According to ωB97M-V/SMD//B3LYP-D4, the intermediate in the aqueous oxidation of the Si-H bond of SiH(GeH3)F-H (a cluster model of SiGe) by peracetic acid (3 further explicit waters, etchant at 1 mol/L, multistep oxidation; at this point: adduct) has a Si-H Wiberg bond order (bond to the leaving group) of 0.88, an intrinsic atomic orbital partial charge on the central silicon atom of 0.96 e, an IAO charge q(H) of the leaving atom of -0.19 e and a WBI(Si–O, new bond) of 0.37.

At the ωB97M-V/SMD//B3LYP-D4 level, the second transition state in the aqueous cleavage of the Si-H bond of Si(GeH3)2(SiH3)-H (a cluster model of SiGe) by OH⁻ (3 further explicit waters, etchant at 1 mol/L, associative path; at this point: Si-H breaks) shows a Si-H Wiberg bond order (bond to the leaving group) of 0.15, an intrinsic atomic orbital partial charge on the central silicon atom of 0.60 e and an IAO charge q(H) of the leaving atom of -0.43 e.

According to ωB97M-V/SMD//B3LYP-D4, the second transition state in the aqueous cleavage of the Si-H bond of SiH(SiH3)2-H (a cluster model of silicon) by HF2⁻ (1 further explicit water, etchant at 1 mol/L, associative path; at this point: Si-F forms, Si-H breaks and H transfer) has a Si-H Wiberg bond order (bond to the leaving group) of 0.72, an intrinsic atomic orbital partial charge on the central silicon atom of 0.50 e and an IAO charge q(H) of the leaving atom of -0.31 e.

At the ωB97M-V/SMD//B3LYP-D4 level, the second transition state in the aqueous cleavage of the Si-H bond of Si(OSiH3)(SiH3)2-H (a cluster model of silicon's native oxide) by water (3 further explicit waters, in pure water, associative path; at this point: Si-H breaks and H transfer) shows a Si-H Wiberg bond order (bond to the leaving group) of 0.39, an intrinsic atomic orbital partial charge on the central silicon atom of 0.94 e and an IAO charge q(H) of the leaving atom of -0.32 e.

At the ωB97M-V/SMD//B3LYP-D4 level, the second transition state in the aqueous oxidation of the Si-H bond of Si(GeH3)2F-H (a cluster model of SiGe) by peracetic acid (3 further explicit waters, etchant at 1 mol/L, multistep oxidation; at this point: H-O forms, Si-H breaks, O-O breaks and H transfer) shows a Si-H Wiberg bond order (bond to the leaving group) of 0.61, an intrinsic atomic orbital partial charge on the central silicon atom of 0.94 e and an IAO charge q(H) of the leaving atom of -0.19 e.

According to ωB97M-V/SMD//B3LYP-D4, the second transition state in the aqueous cleavage of the Si-H bond of Si(OSiH3)3-H (a cluster model of silicon's native oxide) by HF with HCl (3 further explicit waters, etchant at 1 mol/L, its parts already together, associative path; at this point: Si-H breaks and H transfer) has a Si-H Wiberg bond order (bond to the leaving group) of 0.69, an intrinsic atomic orbital partial charge on the central silicon atom of 1.68 e and an IAO charge q(H) of the leaving atom of -0.31 e.

At the ωB97M-V/SMD//B3LYP-D4 level, the SiF3–H molecule in an aqueous medium (before any attack on the bond shown by the dash) shows a Si-H Wiberg bond order (bond to the leaving group) of 0.87, an intrinsic atomic orbital partial charge on the central silicon atom of 1.90 e, an IAO charge q(H) of the leaving atom of -0.18 e, a highest occupied MO energy of -13.462 eV and an E_LUMO (possibly a diffuse state) of 1.014 eV.

According to ωB97M-V/SMD//B3LYP-D4, the intermediate in the aqueous oxidation of the Si-H bond of SiHF2-H by H2O2 (3 further explicit waters, etchant at 1 mol/L, multistep oxidation; at this point: adduct) has a Si-H Wiberg bond order (bond to the leaving group) of 0.83, an intrinsic atomic orbital partial charge on the central silicon atom of 1.45 e, an IAO charge q(H) of the leaving atom of -0.23 e and a WBI(Si–O, new bond) of 0.47.

At the ωB97M-V/SMD//B3LYP-D4 level, the second transition state in the aqueous cleavage of the Si-H bond of SiH2(GeH3)-H (a cluster model of SiGe) by HF (3 further explicit waters, etchant at 1 mol/L, associative path; at this point: Si-H breaks and H transfer) shows a Si-H Wiberg bond order (bond to the leaving group) of 0.43, an intrinsic atomic orbital partial charge on the central silicon atom of 0.78 e and an IAO charge q(H) of the leaving atom of -0.28 e.

According to ωB97M-V/SMD//B3LYP-D4, the second transition state in the aqueous cleavage of the Si-H bond of Si(BH3⁻)(SiH3)(OH)-H (a cluster model of silicon with boron) by HF (3 further explicit waters, etchant at 1 mol/L, associative path; at this point: Si-H breaks and 3 H transfers) has a Si-H Wiberg bond order (bond to the leaving group) of 0.57, an intrinsic atomic orbital partial charge on the central silicon atom of 0.98 e and an IAO charge q(H) of the leaving atom of -0.33 e.

According to ωB97M-V/SMD//B3LYP-D4, the second transition state in the aqueous oxidation of the Si-H bond of Si-H on the dimer of a nine-atom cage cut from Si(100) and capped with H (a cluster model of silicon) by H2O2 (3 further explicit waters, etchant at 1 mol/L, multistep oxidation; at this point: H-O forms, Si-H breaks and O-O breaks) has a Si-H Wiberg bond order (bond to the leaving group) of 0.70, an intrinsic atomic orbital partial charge on the central silicon atom of 0.37 e and an IAO charge q(H) of the leaving atom of -0.10 e.

At the ωB97M-V/SMD//B3LYP-D4 level, the intermediate in the aqueous cleavage of the Si-H bond of Si(OH)F2-H by water (3 further explicit waters, in pure water, associative path; at this point: adduct) shows a Si-H Wiberg bond order (bond to the leaving group) of 0.82, an intrinsic atomic orbital partial charge on the central silicon atom of 1.74 e and an IAO charge q(H) of the leaving atom of -0.24 e.

According to ωB97M-V/SMD//B3LYP-D4, the intermediate in the aqueous oxidation of the Si-H bond of SiH(SiH3)2-H (a cluster model of silicon) by HO2⁻ (3 further explicit waters, etchant at 1 mol/L, multistep oxidation; at this point: adduct) has a Si-H Wiberg bond order (bond to the leaving group) of 0.77, an intrinsic atomic orbital partial charge on the central silicon atom of 0.36 e, an IAO charge q(H) of the leaving atom of -0.26 e and a WBI(Si–O, new bond) of 0.30.

At the ωB97M-V/SMD//B3LYP-D4 level, the first transition state in the aqueous cleavage of the Si-H bond of Si(SiH3)(SnH3)(OH)-H (a cluster model of SiGeSn) by HF (3 further explicit waters, etchant at 1 mol/L, associative path; at this point: Si-F forms and 2 H transfers) shows a Si-H Wiberg bond order (bond to the leaving group) of 0.89, an intrinsic atomic orbital partial charge on the central silicon atom of 0.77 e, an IAO charge q(H) of the leaving atom of -0.16 e and a Wiberg bond index of the forming Si–F bond of 0.20.

At the ωB97M-V/SMD//B3LYP-D4 level, the second transition state in the aqueous cleavage of the Si-H bond of Si(SiH3)(CH3)(OH)-H (a cluster model of silicon with carbon) by F⁻ (3 further explicit waters, etchant at 1 mol/L, associative path; at this point: Si-H breaks) shows a Si-H Wiberg bond order (bond to the leaving group) of 0.08, an intrinsic atomic orbital partial charge on the central silicon atom of 1.45 e and an IAO charge q(H) of the leaving atom of -0.51 e.

At the ωB97M-V/SMD//B3LYP-D4 level, the second transition state in the aqueous cleavage of the Si-H bond of Si(SiH3)3-H (a cluster model of silicon) by water (helped by F⁻) (3 further explicit waters, etchant at 1 mol/L, associative path; at this point: Si-H breaks and H transfer) shows a Si-H Wiberg bond order (bond to the leaving group) of 0.61, an intrinsic atomic orbital partial charge on the central silicon atom of 0.34 e and an IAO charge q(H) of the leaving atom of -0.32 e.